Calculated properties

RbAg2YCl6 (space group R-3) by DFT (LDA) => electron band mass 0.43 m0
HgMg3S2Te2 (space group P3m1) by WC => electron band mass 0.15 m0
NaBeAs (space group P4/nmm) by LDA+SOC (remark: doubtful) => electron band mass 0.46 m0
In2Al2PSb3 (space group P-4m2) by r²SCAN+SOC => electron band mass 0.08 m0